Within r²SCAN, monoclinic Na$_2$AgF$_4$ (P2$_1$/c) is found to have an energy above hull of 0.0 meV/atom, a cohesive energy of 3.49 eV/atom and a density of 4.03 g/cm³.